DFT results

Task: estimate the PBE+rVV10L result for HfNbO4 [P-4m2].
Answer: electronic DOS in a window of about ±0.2 eV centered on the Fermi energy 0.683 states/eV per atom